First-principles data

ordered PtGe0.5Sn0.5 [Pmmn]
functional: LDA
mean density of states in a window of roughly ±0.4 eV centred on EF: 0.410 states/eV per atom

AlO3Ti [Pnma], (001) plane strained biaxially by +4.5%
functional: r2SCAN
mean density of states in a window of roughly ±0.4 eV centred on EF: 0.253 states/eV per atom
spin polarisation in the vicinity of the Fermi level: 99.88 %
largest local magnetic moment (spin contribution): 0.931 μ_B
energy difference ΔE with respect to the unstrained lattice: 51.49 meV per atom
average in-plane stress (σxx + σyy)/2 (tensile > 0): 19.13 GPa